First-principles data

Q: What does transition-state theory on optB88-vdW//r2SCAN+rVV10 (no better than guessing on published processes) give for the initial uptake of MoO2Cl2 after the inhibitor (dimethylamino)trimethylsilane (100 Pa; a full layer wherever it stays) on Si(100)-(2×1), with one OH and one H on each dimer, and every OH on the same side of the row versus amorphous HfO2 with 6.7 OH per nm² (precursor at 10 Pa) (remark: r2SCAN+rVV10 missed its lab check on sticking probabilities; first steps on ideal surfaces, not a film's selectivity; one patch of a glass that a learned potential made; this approach missed its lab check on selectivity; uptake on hydroxylated Si may be too low)?
A: The log10 of the uptake rate on hydroxylated Si over that on HfO2 (250 °C) is -21.4.